HLE17 run on ZrTaIr2(110) slab (P4/mmm), 6.3 Å film finished: workfunction = 4.45 eV
MVS run on BaSrPdGa (R3m), (11-20) surface, 6.7 Å film finished: workfunction = 2.53 eV
r²SCAN run on Sn4SbP2(10-11) slab (R-3m), 7.0 Å film finished: workfunction = 4.65 eV
MS0 run on Ca2Mg4Zn, film, in (0001) orientation,, about 15 Å thick (on the ordered crystal's own axes), with Cd for the outermost Mg finished: workfunction = 4.00 eV
GGA-PBEsol run on ordered Zr0.2Ti0.8Fe(110) slab (P4/mmm), 8.4 Å film finished: workfunction = 4.44 eV
GGA-PBEsol run on MgScNi(10-10) slab (P-62m), 18.2 Å film finished: workfunction = 3.37 eV
HSE run on Sc2Hf3N4(10-10) slab (P-3m1), 11.0 Å film finished: workfunction = 3.69 eV
HSE12s run on HfNb2Sn(010) slab (P2_1/m), 5.4 Å film finished: workfunction = 3.86 eV
GGA-PBEsol run on Ag2Cu3, (101) film, about 8 Å thick, with In for the outermost Ag finished: workfunction = 4.23 eV
BLYP run on Sr6AlSb2(10-10) slab (P-62m), 7.5 Å film finished: workfunction = 1.00 eV
r²SCAN run on Pd4Te(001) slab (P-42_1c), 5.7 Å film finished: workfunction = 4.70 eV
r2SCAN+D3(BJ)-ATM run on ordered Zr0.5Ti0.5NbN2(11-20) slab (P3m1), 4.5 Å film finished: workfunction = 3.79 eV
GGA-PBEsol run on MnCoPt2Ni2(001) slab (P2/m), 12.7 Å film finished: workfunction = 5.12 eV
WC run on Rb2NbCl6(111) slab (Fm-3m), 11.5 Å film (remark: doubtful) finished: workfunction = 3.88 eV
sX-LDA run on germanium(II) telluride, neutral Ge-on-Te antisite defect in a sheet, 36-atom cell (remark: doubtful: this k-mesh is coarse for a metal) finished: workfunction = 4.86 eV
rMS-RPBEl run on UCuSb2(100) slab (P4/nmm), 6.4 Å film finished: workfunction = 3.81 eV